According to LDA, the YZrZn2 (110) surface (#123) (slab thickness = 9.6 Å) has a work function of 3.72 eV.
At the SOGGA level, a (110)-oriented film of TiTa2Ru4Al (about 9 Å thick, with silver in place of the outermost aluminum) shows a work function of 4.72 eV.
At the PBEsol level, the (100) surface of Ba2Ag2CoO2Se2 (I4/mmm) (6.0 Å film) shows a work function of 3.60 eV.
According to HISS, the RhCo2Pt (100) surface (#119) (slab thickness = 3.7 Å) has a work function of 4.52 eV.
According to r²SCAN, the (10-10) surface of FeIrGa (P-62m) (4.1 Å film) has a work function of 4.75 eV.
At the r²SCAN level, the LaRhGa (100) surface (#129) (slab thickness = 8.6 Å) shows a work function of 3.24 eV.
According to r²SCAN, the (110) surface of Ti3Ni2 (P4/mmm) (8.4 Å film) has a work function of 3.93 eV.
At the HSE06 level, a (0001)-oriented film of ordered GaP0.5As0.5 (roughly 13 angstroms thick) shows a work function of 4.14 eV.
According to HSE06, the Hf2NiCu3Al2 (11-20) surface (#156) (slab thickness = 6.2 Å) has a work function of 4.60 eV.
At the PBEsol level, the LuCuCoP2 (100) surface (#119) (slab thickness = 5.6 Å) shows a work function of 4.35 eV.
According to PBEsol, the SrAg2Bi2 (100) surface (#129) (slab thickness = 9.5 Å) has a work function of 3.94 eV.
According to BEEF-vdW, the Au3AgCu2 (110) surface (#123) (slab thickness = 8.0 Å) has a work function of 5.00 eV.
At the HSE06 level, the (10-10) surface of Sr6Rh2Ag (P-31m) (12.7 Å film) shows a work function of 2.38 eV.
According to PBEsol, the tellurium (110) surface (#221) (slab thickness = 11.1 Å) has a work function of 4.72 eV. Experimentally, Te (A8, P3121) has a work function of 4.73 eV (thermionic).
According to HSE06, a (001)-oriented film of LaPtGa2 (film thickness ~9 Å, plane indexed on the ordered lattice, Al replacing the outermost Ga atoms) has a work function of 3.97 eV.
According to r²SCAN, a (110)-oriented film of CuGeP2 (film thickness ~8 Å, plane indexed on the ordered lattice, As replacing the outermost P atoms) has a work function of 5.05 eV.
According to r²SCAN, the (100) surface of CrPtNi3 (C2/m) (6.3 Å film) has a work function of 4.47 eV.
At the BEEF-vdW level, the (110) surface of Zr2VN2 (C2/m) (4.1 Å film) shows a work function of 3.18 eV.
At the HSE06 level, the Zr3Mn3Ge2Si (10-10) surface (#189) (slab thickness = 11.3 Å) (remark: doubtful) shows a work function of 3.49 eV.
According to PBEsol, the (001) surface of Y2Al3Si2 (C2/m) (19.3 Å film) has a work function of 3.82 eV.
At the r²SCAN level, a (11-20)-oriented film of Ni3GeSi (thickness ≈ 8 Å, indices referred to the ordered cell) shows a work function of 4.93 eV.
At the r²SCAN level, the PdCu5 (100) surface (#65) (slab thickness = 3.7 Å) shows a work function of 4.80 eV.
According to LDA, the (100) surface of V4Al3 (I4/mmm) (7.8 Å film) has a work function of 3.81 eV.
At the PBEsol level, the B5P2AsSb2 (010) surface (#44) (slab thickness = 6.8 Å) shows a work function of 4.86 eV.
According to r²SCAN, the (001) surface of ZrIr4Sn6 (I-42m) (9.6 Å film) has a work function of 4.69 eV.
At the r²SCAN level, a (100)-oriented film of ordered W0.5Mo0.5 (roughly 8 angstroms thick) shows a work function of 4.02 eV.
At the HSE06 level, the Pd5Au4Ag2 (100) surface (#2) (slab thickness = 14.3 Å) shows a work function of 4.96 eV.
According to r²SCAN+SOC, the (110) surface of ZrIr2Zn (Fm-3m) (4.4 Å film) has a work function of 4.17 eV.
According to HSE06, a (100)-oriented film of SrMg2Ag4 (film thickness ~11 Å, plane indexed on the ordered lattice, Pd replacing the outermost Ag atoms) has a work function of 3.94 eV.
According to PBEsol, a (100)-oriented film of VWRu (roughly 8 angstroms thick) has a work function of 4.07 eV.
At the r²SCAN level, the RhCo2 (101) surface (#129) (slab thickness = 10.0 Å) (remark: doubtful) shows a work function of 4.46 eV.
At the HSE12 level, a (100)-oriented film of BaMg2Ge2 (about 9 Å thick, with cadmium in place of the outermost magnesium) (remark: doubtful: this k-mesh is coarse for a metal) shows a work function of 3.22 eV.